Simulation summary

Co3NiSi8 (I4/mmm), neutral Si interstitial, 24-atom cell, from the pure elements; revPBE (remark: doubtful: it includes the strain energy of another functional's geometry); ΔEf: 3.62 eV
Ag3Au5 (I4/mmm), neutral Au vacancy (next to 6 Ag and 6 Au), 32-atom cell, Au-rich; optB88-vdW (remark: doubtful: it includes the strain energy of another functional's geometry); ΔEf: 0.80 eV
AsIn3Sb2 (P-3m1, trigonal), neutral H(i), 24-atom cell, chemical potentials of the pure elements; PET-OMAD-S (machine-learned potential); ΔEf: 0.48 eV
Fe2Ni (I4/mmm, tetragonal), neutral V(Ni), -0.5% biaxial (001) strain, 27-atom supercell, Fe-rich conditions; r²SCAN+rVV10 (remark: doubtful: it includes the strain energy of another functional's geometry); ΔEf: 1.77 eV
BiGaInSb (R3m, rhombohedral), neutral V(Sb), 28-atom cell, chemical potentials of the pure elements; GGA-PBEsol; ΔEf: 1.26 eV
AlC4SiTi6 (P-6m2, hexagonal), neutral V(Al), 48-atom cell, chemical potentials of the pure elements; LDA (remark: doubtful: it includes the strain energy of another functional's geometry); ΔEf: 3.16 eV
Al5GaP6 (Cm, monoclinic), neutral V(Al) (site 3 of 5), 36-atom cell, chemical potentials of the pure elements; GGA-PBEsol (remark: doubtful); ΔEf: 5.17 eV
Cu7Ni (Fm-3m), neutral Ni vacancy, 32-atom cell, Ni-rich; GGA-PBEsol; ΔEf: 1.41 eV
B2 RuSi, neutral V(Ru), Ru-rich limit, 32-atom supercell; r²SCAN; ΔEf: 2.25 eV
CdGaInO4 (Imma, orthorhombic), neutral V(O) (next to 1 Cd, 1 Ga and 2 In), 28-atom cell, chemical potentials of the pure elements; MACE-MPA-0 (machine-learned potential); ΔEf: 3.92 eV
HfSnPtSe6 (P3m1), neutral Hf vacancy, 36-atom cell, from the pure elements; r²SCAN (remark: doubtful: it includes the strain energy of another functional's geometry); ΔEf: 7.37 eV
BGSe (BaGa4Se7) (Pc, monoclinic), neutral Li(i), 24-atom cell, chemical potentials of the pure elements; r²SCAN (remark: doubtful); ΔEf: -0.61 eV
wakefieldite (yttrium orthovanadate), neutral H(i), 36-atom cell, chemical potentials of the pure elements; r²SCAN; ΔEf: 0.80 eV
ordered Mg0.5Zn0.5Se (R-3m, rhombohedral), neutral Se(i), 28-atom cell, chemical potentials of the pure elements; GGA-PBEsol; ΔEf: 1.58 eV
GeSe6Sn2 (P-31m, trigonal), neutral V(Se), 27-atom cell, chemical potentials of the pure elements; PET-MAD-S 1.6+D3(BJ) (machine-learned potential); ΔEf: 1.07 eV
paratellurite (tellurium dioxide), neutral H(i), O-rich limit, 24-atom supercell; r²SCAN (remark: doubtful: it includes the strain energy of another functional's geometry); ΔEf: 1.40 eV
BiSb3Se6, neutral V(Se) (site 1 of 6) in a sheet, 20-atom cell, chemical potentials of the pure elements; GGA-PBE (remark: doubtful: it includes the strain energy of another functional's geometry); ΔEf: 1.40 eV
rock-salt zinc(II) oxide, neutral H(i), Zn-rich limit, 32-atom supercell; PET-OMat-S+D3(BJ) (machine-learned potential); ΔEf: 1.70 eV
As2In4NP (R3m, rhombohedral), neutral V(P), 32-atom cell, chemical potentials of the pure elements; GGA-PBEsol; ΔEf: 1.81 eV
GeO4Zn3 (R3m, rhombohedral), neutral Li(i), 32-atom cell, chemical potentials of the pure elements; rSCAN (remark: doubtful: it includes the strain energy of another functional's geometry); ΔEf: -2.95 eV
As5In7P2 (R3m, rhombohedral), neutral As(P) (site 2 of 2), 42-atom cell, chemical potentials of the pure elements; MACE-MPA-0 (machine-learned potential); ΔEf: -0.11 eV
As3Ga2In3Sb2 (Cm, monoclinic), neutral In(Sb) (next to 3 Ga and 1 In), 30-atom cell, chemical potentials of the pure elements; GGA-PBE; ΔEf: 1.45 eV
Ga3NO3 (R-3m), neutral Ga vacancy (next to 6 O), 28-atom cell, from the pure elements; GGA-PBE; ΔEf: 7.15 eV
C4Hf3Mo (R-3m, rhombohedral), neutral V(C) (next to 3 Hf and 3 Mo), 32-atom cell, chemical potentials of the pure elements; GGA-PBEsol; ΔEf: 0.20 eV